First-principles data

amorphous ternary oxide containing gallium and zinc in a mole ratio of 2 to 1, O atom (bonded to 2 Ga and 1 Zn; 3.55 Å from the defect) at interstitial H (charge -1; as a hydroxyl; nearest metals Ga at 2.4 Å, Ga at 2.6 Å, Ga at 2.9 Å, Zn at 3.0 Å and Ga at 3.1 Å); r²SCAN (remark: not checked against measurements; a learned potential made the glass; metals trap two of the electrons; without the cell's charged background, about 0.2 eV higher per unit of positive charge; with the core hole its sign may differ); ΔE_B(O 1s, initial state) with respect to the pristine-film O average 0.18 eV; initial-state ΔBE(O 1s) vs. the same atom without the defect -0.16 eV
amorphous ternary oxide containing gallium and zinc in a mole ratio of 5 to 1, O atom (bonded to 2 Ga and 1 Zn; 2.92 Å from the defect) at interstitial H (charge +1; as a hydroxyl; nearest metals Ga at 2.4 Å, Ga at 2.4 Å, Ga at 2.5 Å, Ga at 2.9 Å and Zn at 3.1 Å); r²SCAN (remark: not checked against measurements; a learned potential made the glass; without the cell's charged background, about 0.2 eV higher per unit of positive charge; with the core hole its sign may differ); ΔE_B(O 1s, initial state) with respect to the pristine-film O average -0.59 eV; initial-state ΔBE(O 1s) vs. the same atom without the defect -0.05 eV